Calculated properties

compound & case & functional & remark & log10 of the equilibrium fractional coverage by the intact molecule, ignoring reactions (250 °C) \\
\hline
amorphous SiO$_2$ with 4.1×10¹⁴ OH/cm² & bis(cyclopentadienyl)dihydridomolybdenum adsorbed, 1.45 nm² slab cell, gas phase at 10 Pa & transition-state theory on HSE06-D3(BJ)//r2SCAN+rVV10 & not checked against measurements; one patch of a glass that a learned potential made; the slab has a lower form & -1.2 \\